We ran r²SCAN+rVV10 on GaEt3 adsorbed on amorphous SiO2 with 4.1 OH per nm² (molecularly adsorbed at 0.69 per nm²) (remark: one small patch, and a learned potential made the glass; the surface is metastable, as it has a lower form) and found that its minimum Ga-O distance between adsorbate Ga and surface O is 2.35 Å and its largest adsorption-induced change in Ga-C bond length is 0.028 Å.
When GaMe adsorbed on hydroxylated α-Al2O3(0001), with 15.3 bridging OH per nm² (molecularly adsorbed at 0.73 per nm²) is calculated with r²SCAN+rVV10, the minimum Ga-O distance between adsorbate Ga and surface O is 2.21 Å, the largest adsorption-induced change in Ga-C bond length is 0.022 Å and the largest adsorption-induced change in C-H bond length is 0.003 Å.